According to r²SCAN+rVV10, the etch step (*Si)SiCl3 + Br(g) → *Si• + SiBrCl3(g) (Br• breaking the last Si-Si back bond; once the site has reacted with 2 Cl2) on (2×1) Si(100) with Cl on every dimer atom, one each (surface area of 1.18 nm² per cell) (remark: includes the strain of a crowded layer) has a Si-Br separation at the saddle point (bond formed in the reaction) of 2.98 Å, a r‡(Si-Si), bond cleaved in the reaction of 2.66 Å and a lower bound on the imaginary frequency of the first-order saddle point of 271 cm^-1.